Computed values

Crystal & System & Functional & Remark & Switching barrier [meV per formula unit] & Energy of the reversed state relative to the start, with the dopants left in place [meV per formula unit] & Spontaneous polarization (half the charge switched along c) [μC/cm²] \\
\hline
wurtzite AlN with Be on 4.17% of the cation sites and Si on 4.17% of the cation sites & stress-free, one quasi-random Al44Be2Si2N48 cell, uniform polarization reversal through the layered hexagonal structure & LDA & not checked against measurements & 205.7 & -0.8 & 137.7 \\
Mg-doped polar orthorhombic Hf0.5Zr0.5O2 (Pca2₁) with Mg on 6.25% of cation sites and charge-compensating vacancies on 3.12% of O sites & (111) film with ε_xx = ε_yy = +2% in the film plane, one Hf15Zr15Mg2O62 SQS supercell, homogeneous reversal via space group Pbcm, O atoms traversing the cation planes & r2SCAN & not checked against measurements & 183.4 & 25.2 & 73.2 \\